Crystal; Case; Method; Remark; Ge 3d5/2 binding energy (referenced to the vacuum level of the adsorbate-free surface, calibrated to one measured line) [eV]; Ge 3d5/2 binding energy shift relative to the substrate peak [eV]
p(2×2) asymmetric-dimer reconstruction of clean Ge(100); "surface Ge atom (bonded to 3 Ge, and to N of the adsorbate; 0.5 Å below the adsorbate-free surface's top heavy atom; one of 2 alike) beside the adsorbed product of the step Hf(NMe2)4 → Hf(NMe2)3* + NMe2*, coverage 0.78 × 10¹⁴ cm⁻²"; HSE06 ΔSCF on r²SCAN+rVV10 geometries; "its lab check passed, but had no case like this; a 3p hole stands in for the 3d one; the product may have lower forms"; 33.93; 0.10